Simulation summary

Crystal, Symmetry, Case, Theory, Remark, Result
Ti2Ge, I4/mcm, on the lattice of Hf2Ge, HSE06 hybrid DFT, -, calculated bandgap 0.00 eV
HfRhPdZn, "I-4m2, #119", using the HfRhNiZn cell parameters, HSE06 hybrid DFT, -, calculated bandgap 0.00 eV
Cs2CoCl5F, "I4mm, #107", -, r2SCAN meta-GGA, -, magnetic moment 0.11 μB/atom
Mn3WV8, "P-4m2, #115", -, PBEsol+DMFT, -, largest paramagnetic-state d-shell local moment at long times 2.770 Bohr magnetons; largest instantaneous d-shell magnetic moment 3.218 Bohr magnetons
Pb2Zn2SSe3, "Pm, #6", -, DFT (PBEsol), -, ⟨d⟩ from the Zn site to its 6 NNs 2.742 Å
La2Ti4PdRh3, "Amm2, #38", -, DFT (PBEsol), doubtful: it relaxed to a cell whose proportions differ from the given one's by over 8%, bulk modulus K 120 GPa
CuYS2, Pnma, -, PET-MAD-S 1.6 (machine-learned potential), -, formation energy per atom -1.57 eV/atom
Mg3Pb4S7, "R-3m, #166", [0001] axis strained uniaxially by +0.75%, DFT (PBEsol), -, lowest ω_opt(Γ) (< 0 if imaginary) 31.75 cm-1
HgZn3S2Te2, "R3m, #160", -, PET-OMAD-S+D3(BJ) (machine-learned potential), -, lowest ω_opt(Γ) (< 0 if imaginary) 15.30 cm-1
LaCu4In, "F-43m, #216", -, MACE-MPA-0 (machine-learned potential), without LO-TO splitting, highest-frequency Γ mode without LO–TO splitting 202 cm-1
V2S3, "R-3c, #167", under 4 GPa, optB88-vdW, -, mean density of states in a window of roughly ±0.2 eV centred on E_F 0.588 states/eV per atom
Ga3PAsSb, "Cm, #8", -, HLE17, -, electron effective mass m* 0.04 m_e